Crystal, Space group, Theory, Remark, Formation energy referenced to the Pm phases of Ge₃Si₃N₈ and C₃Si₃N₈ [meV per atom]
monoclinic GeC₂Si₃N₈, "Pm, No. 6", LDA, doubtful: the cell and its end members may not have kept one structure, -32.85